Computed values

formula & system & functional & remark & nuclear quadrupole coupling constant C_Q of ¹⁷O [MHz] \\
\hline
underdense amorphous InGaZnO4 of density 5.24 g/cm³ & O atom (bonded to 1 Ga and 3 Zn at 1.90 to 2.04 Å), no defects, quench #7 & r2SCAN with semicore states & such values missed their lab check; a learned potential made the glass & -1.34 \\